At the PBEsol level, the (001) face of orthorhombic AgCu$_{2}$Sn [Cmcm, #63] (8.8 Å film) shows a surface formation energy of 0.94 J m⁻².

At the PBEsol level, the (11$\bar{2}$0) face of trigonal Ga$_{2}$AlPAs$_{2}$ [P3m1, #156] (7.9 Å film) shows a surface formation energy of 0.77 J m⁻².

According to rigid-ion Morse (force field), the (110) surface of rock-salt ZnO [Fm-3m] (6.1 Å film) has a surface formation energy of 1.92 J m⁻².

According to PET-OMAD-S (machine-learned potential), the (001) face of monoclinic Au$_{4}$Cu [C2/m, #12] (11.7 Å film) has a surface formation energy of 1.00 J m⁻². Measurements on Cu0.2Au0.8 (alloy) find a mean surface energy of 1.14 J/m² (1123 K).

At the PET-MAD-S 1.6 (machine-learned potential) level, the (110) face of zincblende CdSe (6.6 Å film) shows a surface formation energy of 0.40 J m⁻².

According to PBE, the (001) face of tetragonal In$_{2}$MoO$_{6}$ [P4$_{2}$/mnm, #136] (14.4 Å film) has a surface formation energy of 1.07 J m⁻².

At the r2SCAN level, the (110) face of L10 NiFe (5.2 Å film) (remark: doubtful: it includes the strain energy of another functional's geometry) shows a surface formation energy of 2.55 J m⁻².

According to MACE-MPA-0 (machine-learned potential), the (110) face of orthorhombic PtCu$_{2}$ [Immm, #71] (10.9 Å film) has a surface formation energy of 1.33 J m⁻².

According to PBE, the (110) face of B3 AlAs (14.1 Å film) (remark: doubtful: it includes the strain energy of another functional's geometry) has a surface formation energy of 0.76 J m⁻².

At the PBEsol level, the (11$\bar{2}$0) face of rhombohedral ordered Ta$_{0.5}$Nb$_{0.5}$C [R$\bar{3}$m, #166] (6.3 Å film) shows a surface formation energy of 3.53 J m⁻².

According to PBE+D3, the (11-20) surface of Sr2Cl2BrI [R3m] (9.6 Å film) (remark: doubtful: it includes the strain energy of another functional's geometry) has a surface formation energy of 0.28 J m⁻².

At the PBE level, the (11-20) surface of CaFCl [P63/mmc] (7.8 Å film) shows a surface formation energy of 0.43 J m⁻².

At the PBEsol level, the (11$\bar{2}$0) face of rhombohedral CoCu$_{3}$ [R$\bar{3}$m, #166] (7.5 Å film) shows a surface formation energy of 2.15 J m⁻².

At the MACE-MPA-0 (machine-learned potential) level, the (010) face of orthorhombic InGa$_{2}$N$_{3}$ [Imm2, #44] (20.0 Å film) shows a surface formation energy of 1.45 J m⁻².

According to LDA, the (100) face of tetragonal Ru$_{3}$Ga [I4/mmm, #139] (7.4 Å film) (remark: doubtful: it includes the strain energy of another functional's geometry) has a surface formation energy of 2.83 J m⁻².

According to PBEsol, the (100) surface of Lu2Al2GeSi [Imm2] (4.0 Å film) has a surface formation energy of 1.22 J m⁻².

According to SevenNet-0 (machine-learned potential), the (100) face of tetragonal Sr$_{2}$HfSnO$_{6}$ [I4/m, #87] (8.5 Å film) has a surface formation energy of 1.10 J m⁻².

According to PET-OMat-S (machine-learned potential), the (100) face of orthorhombic FeNiB$_{2}$ [Pmn2$_{1}$, #31] (7.7 Å film) has a surface formation energy of 2.79 J m⁻².

According to LDA, the (111) face of cubic Co [Fm$\bar{3}$m, #225] (8.1 Å film) (remark: doubtful: it includes the strain energy of another functional's geometry) has a surface formation energy of 2.62 J m⁻². In the lab, Co (Fm-3m) shows a mean surface energy of 2.282 J/m² (high temperature, near melting point).

At the PBEsol level, the (11$\bar{2}$0) face of rhombohedral AlCu [R$\bar{3}$m, #166] (5.5 Å film) shows a surface formation energy of 1.35 J m⁻².

According to PET-OMat-S (machine-learned potential), the (111) surface of fluorite-type CoSi2 [Fm-3m] (12.3 Å film) has a surface formation energy of 1.29 J m⁻².

At the r2SCAN level, the (101) surface of SrCo2As2 [I4/mmm] (3.8 Å film) (remark: doubtful: it includes the strain energy of another functional's geometry) shows a surface formation energy of 0.90 J m⁻².

At the PET-OMat-S+D3(BJ) (machine-learned potential) level, the (010) face of monoclinic GeSi$_{2}$N$_{4}$ [P2$_{1}$/m, #11] (7.5 Å film) shows a surface formation energy of 2.77 J m⁻².

At the SevenNet-0 (machine-learned potential) level, the (11-20) surface of GaAlAsSb [R3m] (12.6 Å film) shows a surface formation energy of 0.43 J m⁻².

According to r2SCAN, the (001) face of cubic Ti [Fm$\bar{3}$m, #225] (14.2 Å film) has a surface formation energy of 1.77 J m⁻². As measured, Ti (phase not stated) has a mean surface energy of 1.7 J/m² (high temperature, printed temperature unit doubtful).

According to PBE, the (110) face of tetragonal LiCuO [I4/mmm, #139] (12.0 Å film) has a surface formation energy of 0.31 J m⁻².

According to WC, the (010) face of orthorhombic TaW [Cmmm, #65] (4.6 Å film) (remark: doubtful: it includes the strain energy of another functional's geometry) has a surface formation energy of 2.98 J m⁻².

According to PW91, the (100) face of orthorhombic CuAs$_{2}$ [Pnnm, #58] (11.9 Å film) (remark: doubtful: it includes the strain energy of another functional's geometry) has a surface formation energy of 0.92 J m⁻².

At the PW91 level, the (11$\bar{2}$0) face of rhombohedral MgTiNi$_{2}$Bi$_{2}$ [R3m, #160] (6.4 Å film) (remark: doubtful: it includes the strain energy of another functional's geometry) shows a surface formation energy of 0.99 J m⁻².

At the PBE level, the (100) face of monoclinic YSc$_{2}$In$_{2}$N$_{5}$ [C2/m, #12] (4.7 Å film) shows a surface formation energy of 1.95 J m⁻².

According to MACE-MPA-0 (machine-learned potential), the (010) surface of CuAuTe [Cmcm] (4.4 Å film) has a surface formation energy of 0.19 J m⁻².

At the PBE level, the (001) face of rutile HfO$_{2}$ (8.1 Å film) shows a surface formation energy of 1.98 J m⁻².